DFT results

r2SCAN gives ScPd2AgGa2 in P-3m1 an Im ε_inter at ħω = 0.5 eV of 97, an Im ε_inter at ħω = 0.75 eV of 44, an Im ε_inter at ħω = 1 eV of 27, an Im ε_inter at ħω = 1.25 eV of 17, an Im ε_inter at ħω = 1.5 eV of 15 and an Im ε_inter at ħω = 2 eV of 9.7.